Crystal & Symmetry & Case & Method & Remark & Result & measured \\
\hline
Sn4S5Se3 & Pm & - & PET-OMAD-S+D3(BJ) (machine-learned potential) & - & lowest optical phonon frequency at Γ (imaginary shown as negative) 43.14 cm⁻¹ & - \\
ordered W0.5Mo0.5Se2 & #51 & two-dimensional structure, 1L nanosheet & DFT-LDA & doubtful & electron effective mass 0.63 m₀ & - \\
ordered Ge1.5Si1.5C & #156 & Ge-site Al (next to 1 Ge and 3 Si), substitution level 1/12 & GFN1-xTB (tight binding) & - & mean density of states in a window of roughly ±0.4 eV centred on E_F 0.249 states/eV per atom & - \\
pyrochlore Bi2Sn2O7 & Fd-3m & - & SevenNet-0 (machine-learned potential) & - & E_form -1.52 eV/atom & - \\
HfTaC2 & R-3m & N substituting for C, 25% N & DFT (PBEsol) & - & mean density of states in a window of roughly ±0.4 eV centred on E_F 0.285 states/eV per atom & - \\
YScAlN3 & #12 & (100) surface plane, t_film = 9.6 Å & DFT (PBE) & - & mean NN distance 2.031 Å; z_max − z_min of the slab's atomic positions 9.179 Å; shortest interatomic distance 1.887 Å & - \\
CaAl2C2 & P2/m & (110) surface, 10.0 Å film & DFT (PBEsol) & doubtful: it includes the strain energy of another functional's geometry & surface energy 0.57 J m-2 & - \\
ordered Ge0.3Si0.7 & #8 & neutral F in an interstitial position, supercell size: 30 atoms & DFT (PBE) & - & largest displacement of a host atom 0.972 Å & - \\
CdPTe3 & C2/m & - & PET-OMat-S (machine-learned potential) & doubtful: it includes the strain energy of another functional's geometry & E_form -0.06 eV/atom & - \\
Sc2SnO5 & #63 & (001) surface plane, t_film = 10.4 Å & DFT (PBEsol) & - & calculated direct band gap 3.555 eV & - \\
ScGa2Al3N6 & C2/m & (010) surface, 4.5 Å film & DFT (PBE) & - & mean NN distance 2.038 Å; z_max − z_min of the slab's atomic positions 3.035 Å; shortest interatomic distance 1.990 Å & - \\
NiFe & #166 & (10-10) surface plane, t_film = 5.0 Å & EAM (force field) & - & surface energy 1.83 J m-2 & - \\
CuAl7 & #166 & neutral antisite Al on the Cu sublattice, supercell size: 32 atoms & DFT (PBE) & - & average outward displacement of the defect's nearest neighbors 0.045 Å; largest displacement of a host atom 0.098 Å & - \\
YLaSi2O7 & C2 & - & DFT (PBEsol) & - & cell parameter a 7.069 Å; lattice parameter b 9.132 Å; c-axis length 4.730 Å; mass density 4.386 g/cm3; mean NN distance 1.756 Å; β angle of the conventional unit cell 100.9 degrees & - \\
chalcopyrite copper aluminum sulfide & - & - & HSE06 hybrid DFT & - & calculated bandgap energy 3.03 eV & band gap = 3.49 eV (chalcopyrite, direct) \\
CuAu & #12 & (010) surface plane, t_film = 13.7 Å & DFT (PBE) & - & surface energy 1.09 J m-2 & - \\